Computed values

DFT-r2SCAN gives diffusion of the W self-interstitial along the coincidence interface of tetragonal WSi2(110) with Ti-terminated TiN(111) (matched at 4:9 surface cells, rotated by 0.2°, TiN strained by 1.2% and 0.4%) (remark: this method missed its lab check; an idealized interface; may depend on the cell's width; the defect's lowest form includes an antisite, and might come apart) a segregation energy from the same defect in bulk WSi2 (negative if bound) of -3.85 eV.
DFT-PBEsol predicts that the zinc interstitial (Zn(i)) in orthorhombic Si2N2O (Cmc2_1) (in the lowest-energy configuration along its migration path) (remark: not checked against measurements) has a lowest principal value of the elastic dipole (positive if it expands the crystal) (charge +2, Fermi level at the valence band top) of -15.0 eV, a middle principal value of the elastic dipole (positive if it expands the crystal) (charge +2, Fermi level at the valence band top) of -14.2 eV and a highest principal value of the elastic dipole (positive if it expands the crystal) (charge +2, Fermi level at the valence band top) of -11.2 eV.
r²SCAN+rVV10 predicts that the band of the Si-N stretch of NH bonded to Hf and Si (mixed with the twist of NH2 bonded to Hf and Si; one mode per cell) at the reacting site after the step N-H* + N-Hf(NH2)3* → (N)2Hf(NH2)2* + NH3 (earlier: HfCl4 binds at N-H and loses Cl as HCl, then NH3 replaces the grafted group's Cl with NH2, releasing HCl (three times)) on β-Si3N4(0001) with 6.0 NH2/nm² and 6.0 NH/nm² (1.5 nm² per periodic cell) (remark: such values missed their lab check in r2SCAN+rVV10; the product may have lower forms) has a harmonic wavenumber of 886 cm-1.
rev-vdW-DF2 predicts that the band of the antisymmetric Si-O stretch of O bonded to two Si (one mode per cell) at the reacting site before the step O-SiMe3* + ZnEt2 → O-ZnEt* + SiMe3Et (earlier: SiMe3(NMe2) binds at O-H and loses NMe2 as HNMe2) on SiO2(101) (α-cristobalite, 4.9 single silanols/nm²) (1.6 nm² per periodic cell) (remark: not checked against measurements) has an infrared intensity (per cell, field normal to the surface) of 310 km/mol.
PBEsol on r²SCAN geometries predicts that Zr on Ru's site in amorphous Ru70Ta30 (mean over sites) (remark: not checked against measurements; a learned potential made the glass; some hops differ from the host atom's; only 2 sites gave a value; sites were chosen for an easy hop of the host's atom) has a binding energy to a neighbouring Ru vacancy (positive if they attract) of 0.96 eV.
r²SCAN ΔSCF on r²SCAN+rVV10 geometries predicts that an N atom (in a molecule with no bond to the surface; bonded to C and Mo; one of 2 alike) of intact adsorbed Mo(NtBu)2(NMe2)2 on hydroxylated α-Al2O3(0001) surface with 15.3 bridging OH groups per nm² (surface coverage 0.73 nm⁻²) (remark: its lab check passed, but had no case like this) has a core-level N 1s binding energy (from the vacuum level of the adsorbate-free surface, calibrated to one measured line) of 401.46 eV.
a mean-field microkinetic model on optB88-vdW//rev-vdW-DF2 (worse than guessing on published processes) gives thermal ALD of Rh on Rh(211) from Rh(acac)(cod), then O3, then H2 (doses: 10 Pa for 2 s then 100 Pa for 10 s then 100 Pa for 10 s, with 5 s purges, acac: acetylacetonate, cod: 1,5-cyclooctadiene) (remark: this model missed its lab check; every site acts as a step edge in the model; the precursor already loosens a ligand as it lands; the model has no sink for the precursor's carbon, so any that stays limits growth; saturation is unsure, as dense layers rebuild the surface) a lowest temperature of the ALD window (scanned from 50 to 400 °C) of 150 °C.
r²SCAN with HSE06 band edges predicts that interstitial W in luzonite Ga3AlAs4 (P-43m) (an ordered alloy, in the growth that favours it most, with chemical potentials relative to the elements of 0 eV for W) (remark: a lower state may be missing; not checked against measurements) has a formation energy with Fermi level at valence band top (charge +2) of 3.54 eV, a formation energy with Fermi level at valence band top (charge +1) of 3.96 eV, a formation energy with Fermi level at valence band top (charge 0) of 4.84 eV and a formation energy with Fermi level in mid gap of 4.79 eV.
DFT-PBEsol gives α-In2Se3-type Ga2SeTe2 QL, atomic order Se-Ga-Te-Ga-Te (bottom first) (reversed form, fourfold metal above, in the cell of the polar form with fourfold metal below) (remark: not checked against measurements) an electrostatic potential step (vacuum above minus below) of 1.221 V.
DFT-HSE06 predicts that the nitrogen-magnesium pair (NC–MgSi) in 4H-SiC (P6_3mc) (4H polytype, charge +1, spin 1, on the hexagonal site of C and the quasi-cubic site of Si, about Cs symmetry, nucleus: Si with 4 C at 1.85 to 1.88 Å, 1.85 Å from the atom with the most spin, mean of 2 alike, the higher in isotropic coupling's size of 2 such) (remark: the isotropic part lacks core polarization) has a principal ²⁹Si hyperfine value (smallest in size) of 13.4 MHz, a principal ²⁹Si hyperfine value (middle in size) of 13.5 MHz and a principal ²⁹Si hyperfine value (largest in size) of 14.1 MHz.
RPBE at r²SCAN's lattice predicts that the phosphorus-phosphorus pair (PIn–PIn) in indium phosphide (InP) (charge -2, C1 symmetry, local vibrational mode: the 3rd highest of 10 found about its light atoms, mainly a stretch of P-P) (remark: further local modes may be missing) has a harmonic wavenumber (64-site cell, one k-point) of 416 cm-1.
PBEsol on HSE06 geometries gives Bi on La's site in hexagonal La2O3 (P-3m1) (charge +1, spin 1/2, about C3v symmetry, nucleus: La with 7 O at 2.35 to 2.74 Å, 3.58 Å from the atom with the most spin, mean of 3 alike) (remark: this charge is never the stable one) a net spin on the atom (in its Voronoi cell) of -0.002 electrons.
r²SCAN+rVV10 gives one V adatom on Cl/Si(100)-(2×1) with Cl–Si–Si–Cl dimers (remark: this method missed its lab check on metal adatoms; a lower site may have been missed; one such structure, met by chance) an adsorption energy from the free atom, once it has entered or rearranged the surface of -3.660 eV.
rev-vdW-DF2 predicts that an ordered monolayer of the carboxylic acid C8H8O2 (R-COOH → RCOO* + ½ H2, R = benzyl) on bare (111)-oriented gold surface (3.43 × 10¹⁴ molecules/cm², 1 per cell) (remark: this kind of calculation missed its lab check; such tilts were far too large; without the herringbone reconstruction) has a tilt of the tails from the surface normal of 72 degrees.
DFT-r2SCAN predicts that V_Ga near the interface of HfO2 with the (110) face of GaAs (3.3 Å into the GaAs from interface 2, the lower (110) face of GaAs against HfO2, at a site bonded to 4 As, Fermi level at the VBM of GaAs, against α-Ga) (remark: one site in one model; not checked against measurements) has a formation energy (charge 0) of 3.56 eV, a formation energy (charge -2) of 3.57 eV and a formation energy (charge -3) of 4.05 eV.
DFT-r2SCAN gives a Zn atom (bonded to 4 O; 3.99 Å from the defect) at interstitial H (charge -1; as H on metal; nearest metals Zn at 1.6 Å, Zn at 1.8 Å, Ga at 3.2 Å, Ga at 3.4 Å and Zn at 3.5 Å) in amorphous Ga-Zn oxide (Ga:Zn = 1:2) (remark: not checked against measurements; a learned potential made the glass; usually not the lowest form at this charge; includes a lasting rearrangement of the glass; without the cell's charged background, about 0.2 eV higher per unit of positive charge; with the core hole its sign may differ) an initial-state Zn 1s binding-energy shift (relative to its element's mean in the defect-free film) of 0.03 eV and an initial-state Zn 1s binding-energy shift (relative to the same atom without the defect) of -0.06 eV.
DFT-HSE06 gives the titanium-sulfur pair (TiAl–SN) in aluminum nitride (AlN) (charge +1, spin 1/2, about Cs symmetry, nucleus: S with 3 Al at 2.21 Å and 1 Ti at 2.36 Å, part of the defect, 2.36 Å from the atom with the most spin) a quadrupole coupling eQVzz/h of ³³S of 0.90 MHz, a field-gradient asymmetry η of 0.69, a net spin on the atom (in its Voronoi cell) of 0.022 electrons, a net s spin on the atom (in its PAW sphere) of -0.002 electrons, a net p spin on the atom (in its PAW sphere) of -0.007 electrons and a net d spin on the atom (in its PAW sphere) of 0.009 electrons.
HSE06 on r²SCAN geometries predicts that a Zn atom (bonded to 4 O; 2.47 Å from the defect) at interstitial H (charge +1; as a hydroxyl; nearest metals Zn at 2.4 Å, Zn at 2.5 Å, Zn at 2.5 Å, Zn at 2.6 Å and Zn at 2.8 Å) in amorphous Ga-Zn-O with Ga:Zn = 1:5 (remark: such values missed their lab check; a learned potential made the glass; includes a lasting rearrangement of the glass) has a quadrupole coupling C_Q of ⁶⁷Zn of 18.3 MHz.
B2GP-PLYP-D3(BJ)//ωB97X-D3(BJ) predicts that gaseous Pd(NH2)(hfac) (name: amido(hexafluoroacetylacetonato)palladium) (remark: not checked against measurements) has an adiabatic ionization energy of 8.49 eV, a vertical electron affinity of 1.90 eV, an adiabatic electron affinity of 2.38 eV and an anion vertical detachment energy of 3.26 eV.
r²SCAN on HSE06 geometries predicts that C on O's site next to F on O's site in HfZrO4 (Pc) (polar orthorhombic phase, Hf and Zr in alternate (001) planes, charge -2, spin 1/2, on the O site with 1 Hf and 2 Zr at a mean 2.11 Å and the O site with 2 Hf and 2 Zr at a mean 2.19 Å, about C1 symmetry, nucleus: C with 2 Zr at 2.09 to 2.15 Å and 2 Hf at 2.12 to 2.14 Å, part of the defect, 4.67 Å from the atom with the most spin) has a net spin on the atom (in its Voronoi cell) of 0.000 electrons.
PBEsol on HSE06+D3(BJ) geometries predicts that an S vacancy (charge -1; spin moment 1 μB; 1.5 Å into the monolayer MoS2 from the interface; nearest its centre are S at 0.7 Å, Mo at 2.2 Å and Mo at 2.4 Å) in a stack of 1L MoS2 covered by amorphous SiO2 (remark: atoms' shifts narrowly missed their lab check; one small model of the interface; includes a wider rearrangement of the stack; atoms move off their sites) has an initial-state S 2p binding-energy shift caused by the defect (one atom 3.1 Å from the defect's centre) of -0.17 eV, an initial-state Mo 3d binding-energy shift caused by the defect (one atom 3.4 Å from the defect's centre) of -0.25 eV, an initial-state S 2p binding-energy shift caused by the defect (one atom 3.4 Å from the defect's centre) of -0.20 eV, an initial-state S 2p binding-energy shift caused by the defect (one atom 3.7 Å from the defect's centre) of -0.20 eV, an initial-state S 2p binding-energy shift caused by the defect (one atom 3.8 Å from the defect's centre) of -0.15 eV and an initial-state S 2p binding-energy shift caused by the defect (one atom 4.0 Å from the defect's centre) of -0.34 eV.
harmonic transition-state theory on rev-vdW-DF2 gives the reaction HI* → H* + I* on Ir(111) precovered with 3.1 acac per nm² (1.61 nm² cell, acac: acetylacetonate) (remark: this method missed its lab check on clean surfaces' barriers; the layer has a lower arrangement that the search missed; the barrier may be far too high, as the path may not begin at the reactant's lowest pose; the layer rearranges into a higher form than its reference, and a lower one may exist; the search may have missed a lower arrangement of the layer; the saddle is mainly another motion than the bond's breaking) a log10 of the forward rate constant in s⁻¹ (200 °C) of 6.0, a log10 of the forward rate constant in s⁻¹ (300 °C) of 7.1, a log10 of the forward rate constant in s⁻¹ (400 °C) of 7.8 and a log10 of the reaction probability per collision from the gas (300 °C, if the layer doesn't block it) of -5.5.
TASK predicts that an O vacancy with 2 F atoms added near the interface between orthorhombic HfO2(100) and amorphous SiO2 (0.7 Å from interface 1, on the orthorhombic HfO2 side) (remark: one site in one model; shallow levels aren't counted; includes a wider rearrangement of the stack) has a stable charge with the Fermi level at the VBM of orthorhombic HfO2 of 2 e and a stable charge with the Fermi level at the CBM of orthorhombic HfO2 of -2 e.
harmonic transition-state theory on r²SCAN+rVV10//rev-vdW-DF2 predicts that the reaction Ti(N(CH3)2)2Cl2* → Ti(N(CH3)2)Cl2* + N(CH3)2* on Si-terminated C54-TiSi2(111) precovered with 8.8 Cl per nm² (slab cell with a surface area of 1.36 nm²) (remark: the same calculation in rev-vdW-DF2 missed its lab check on clean surfaces' barriers; the surface itself rearranges; counts from the reactant's rearranged layer; the top may be too high, as its layer is in a higher form than the reactant's; the search may have missed a lower arrangement of the layer; may include a further rebuilding of the surface; DFT didn't follow the whole path; may be too fast, as any rise to the separated fragments isn't counted) has a log10 of the reaction probability per collision from the gas (300 °C, if the layer doesn't block it) of -41.4.
DFT-PBEsol predicts that α-In2Se3-prototype monolayer AlInS2Se (top to bottom S-In-Se-Al-S) (polar start, lower cation fourfold and upper cation sixfold coordinated, relaxed) (remark: not checked against measurements; another form is lower than the polar one) has a valence band maximum relative to the vacuum above of -6.429 eV and a conduction band minimum relative to the vacuum above of -5.374 eV.
PBEsol on r²SCAN+rVV10 geometries predicts that a shorted capacitor of polar (Pca21) Hf0.5Zr0.5O2 (001) between Ti-ended TiN(111) electrodes (8 cation planes thick, ordered alloy, rock-salt TiN strained to fit the film, abrupt single-domain model, polarization counted from cubic fluorite, with 1/2 O added and 1/2 H added for each outermost cation at its top interface) (remark: not checked against measurements; such voltages were far off in lab checks, mostly with the wrong sign) has a built-in voltage (top electron barrier minus bottom, at zero displacement field) of 0.25 V.
ωB97M-V/SMD//B3LYP-D4 predicts that the aqueous Si-N bond scission in Si(SiH3)2(NH2)-NHSiH3, a silicon-rich nitride cluster, by the HF2⁻ anion (associative attack at 1 molar etchant, with 3 more water molecules included explicitly) (remark: this method missed its lab check) has a Gibbs energy of the fourth intermediate relative to the separated reactants (adduct, 25 °C) of 20.9 kJ/mol, a Gibbs energy of the fifth transition state relative to the separated reactants (Si-N breaks, 25 °C) of 22.2 kJ/mol and a Gibbs energy of the product complex relative to the separated reactants (25 °C) of -36.2 kJ/mol.
rev-vdW-DF2 predicts that the band of the antisymmetric Hf-O stretch of O bonded to three Hf (mixed with the bend of OH bonded to three Hf; antisymmetric Hf-O stretch of OH bonded to two Hf; the 2nd highest in wavenumber of 3 such; one mode per cell) at the reacting site after the step O-H* + HfCl4 → O-HfCl3* + HCl on hydroxylated monoclinic HfO2(001), with 7.6 bridging OH per nm² (1.1 nm² cell) (remark: not checked against measurements; the product may have lower forms; less sure, as it couples to atoms that were held) has an infrared intensity (per cell, field normal to the surface) of 2.4 km/mol.
DFT (LDA) predicts that polar orthorhombic (Pca21) ZrO2 with Ga on 6.25% of the cation sites and compensating vacancies on 1.56% of the O sites ((111) film at 0% biaxial strain, one quasi-random Zr30Ga2O63 cell, uniform polarization reversal with oxygen crossing the cation planes, through Pbcm) (remark: not checked against measurements) has a switching barrier of 125.9 meV per formula unit, an energy of the reversed state relative to the start, with the dopants left in place of 9.6 meV per formula unit and a spontaneous polarization (half the charge switched along c) of 71.2 μC/cm².
ωB97X-D3(BJ) predicts that the product-side complex of the gas-phase protolysis WF6 + CH3C(O)OH = W(CH3C(O)O)F5 + HF (spin multiplicity 1) has a W-F distance (bond that the reaction breaks) of 4.74 Å, a W-F Mayer bond order (bond that the reaction breaks) of 0.00, a H-O distance (bond that the reaction breaks) of 1.81 Å, a H-O Mayer bond order (bond that the reaction breaks) of 0.04, a W-O distance (bond that the reaction forms) of 2.15 Å and a W-O Mayer bond order (bond that the reaction forms) of 1.18.
DFT-r2SCAN gives an O atom (bonded to 3 In and 1 Zn at 2.07 to 2.21 Å) in amorphous In-Zn-O with In:Zn = 2:1 (quenched, defect-free, sample ID 6) (remark: such values missed their lab check; a learned potential made the glass) a quadrupole coupling C_Q of ¹⁷O of -2.67 MHz and a field-gradient asymmetry η of 0.82.
PBEsol at r²SCAN's lattice predicts that Si on Zr's site next to interstitial F in monoclinic ZrO2 (P21/c) (charge -1, C1 symmetry) has a bond length Si-F (at the defect) of 1.548 Å.